DFT results

[r²SCAN] InGaZnO4 (amorphous, quench rate = 270 K/ps), O atom (bonded to 2 Ga and 1 Zn at 1.81 to 2.02 Å), defect-free, melt-quenched sample 3 (remark: such values missed their lab check; a learned potential made the glass): ¹⁷O C_Q = 5.35 MHz, EFG asymmetry parameter η = 0.63